Computed values

Calculations on tetragonal PtCo2W (I-4m2, No. 119) with r2SCAN yield an absorptive part of the interband relative permittivity at 0.5 eV of 50, an absorptive part of the interband relative permittivity at 0.75 eV of 45, an absorptive part of the interband relative permittivity at 1 eV of 39, an absorptive part of the interband relative permittivity at 1.25 eV of 36, an absorptive part of the interband relative permittivity at 1.5 eV of 34 and an absorptive part of the interband relative permittivity at 2 eV of 28.